{"formula": "monoclinic Ca1 F8 Zn3", "sg": "Cm, monoclinic", "case": "neutral Zn vacancy defect (site 1 of 3), 36-atom supercell, referenced to the pure elements", "xc": "r²SCAN", "ΔE_f [eV]": 8.63}
{"formula": "Bi1 Br1 Mg1 S2", "case": "slab cut parallel to the (100) plane, thickness: approx. 13 Å, indexing: ordered cell", "xc": "HISS", "IP [eV]": 5.93}
{"formula": "tetragonal Cu1 Ga2 V1", "sg": "P4/mmm, tetragonal", "case": "neutral antisite Ga on the vanadium sublattice, 32-atom supercell, referenced to the pure elements", "xc": "HSE06", "remark": "doubtful: it includes the strain energy of another functional's geometry", "ΔE_f [eV]": 3.07}
{"formula": "rhombohedral Ca3 S4 Sb2 Te2", "sg": "R-3m, rhombohedral", "case": "P on the S site (next to 3 Ca and 3 Sb), sublattice concentration 1/16", "xc": "HSE06+D3(BJ)", "remark": "doubtful: the run may have ended in a false, metastable or unconverged electronic or spin state", "calculated width of the largest electronic gap close to E_F [eV]": 1.244, "calculated energy gap between occupied and unoccupied states [eV]": 0.000, "total magnetization of the cell [μB]": 0.500, "largest atomic spin magnetic moment [μB]": 0.118}
{"formula": "orthorhombic Co5 Fe1(010)", "sg": "Cmmm, orthorhombic", "case": "thickness t = 21.0 Å", "xc": "HSE06", "total magnetic moment per atom [μB/atom]": 2.06}
{"formula": "tetragonal ordered PdIn0.5Ga0.5(110)", "sg": "P4/mmm, tetragonal", "case": "thickness t = 10.9 Å", "xc": "MVS", "remark": "doubtful: the run may have ended in a false, metastable or unconverged electronic or spin state", "WF [eV]": 4.62}
{"formula": "Heusler VNi2Al", "xc": "optB88-vdW", "density of states N(E) averaged over approximately E_F ± 0.4 eV [states/eV per atom]": 1.051}
{"formula": "cubic Au1 Bi1 Ca2(110)", "sg": "Fm-3m, cubic", "case": "thickness t = 10.6 Å", "xc": "vdW-DF2", "IP [eV]": 3.72}